Computed values

Compound, Space group, Theory, Result
CdSrKBr5, "C2/c, monoclinic", r²SCAN+rVV10, Cd–Br nearest-neighbor distance 2.59 angstrom; Sr–Br nearest-neighbor distance 2.93 angstrom; K–Br nearest-neighbor distance 3.21 angstrom
OsPtRbO6, "Imma, orthorhombic", r2SCAN, Os–O nearest-neighbor distance 1.87 angstrom; Pt–O nearest-neighbor distance 1.96 angstrom; Rb–O nearest-neighbor distance 2.95 angstrom
AlNb2Ta3, "Cmmm, orthorhombic", r2SCAN, Ta–Nb nearest-neighbor distance 2.77 angstrom; Ta–Al nearest-neighbor distance 2.84 angstrom
Sc6Rh5Al, Immm, r2SCAN, Sc–Rh nearest-neighbor distance 2.76 angstrom; Sc–Al nearest-neighbor distance 2.84 angstrom
cubic MnLaO3, -, r²SCAN+U, Mn–O nearest-neighbor distance 1.95 angstrom; La–O nearest-neighbor distance 2.76 angstrom
Zr3CaK2O8, "R3m, rhombohedral", r2SCAN, Zr–O nearest-neighbor distance 2.10 angstrom; Ca–O nearest-neighbor distance 2.23 angstrom; K–O nearest-neighbor distance 2.58 angstrom
CsRb2CeI8, P2/m, r²SCAN+rVV10, Ce–I nearest-neighbor distance 3.01 angstrom; d_NN(I–I) 3.24 angstrom; Rb–I nearest-neighbor distance 3.58 angstrom; Cs–I nearest-neighbor distance 4.02 angstrom
Sn2GaAu7Sb2, "I4/mmm, tetragonal", r2SCAN, Au–Sn nearest-neighbor distance 2.68 angstrom; Au–Sb nearest-neighbor distance 2.70 angstrom; Au–Ga nearest-neighbor distance 2.90 angstrom
Pu2CsF8, "C2/m, monoclinic", r²SCAN+U, Pu–F nearest-neighbor distance 2.29 angstrom; Cs–F nearest-neighbor distance 3.00 angstrom
Pd3InAl, P21/m, r2SCAN, Pd–Al nearest-neighbor distance 2.45 angstrom; Pd–In nearest-neighbor distance 2.64 angstrom
TaPt7, C2/m, r2SCAN, Ta–Pt nearest-neighbor distance 2.73 angstrom; d_NN(Pt–Pt) 2.75 angstrom
Ir2TaHf, "P4/mmm, tetragonal", r2SCAN, Ta–Ir nearest-neighbor distance 2.77 angstrom; Hf–Ir nearest-neighbor distance 2.86 angstrom